Computed values

Compound & Space group & Method & Magnetic moment [μ_B/atom] \\
\hline
Ba1 F8 Rh1 & P$\bar{1}$ & r²SCAN & 0.30 \\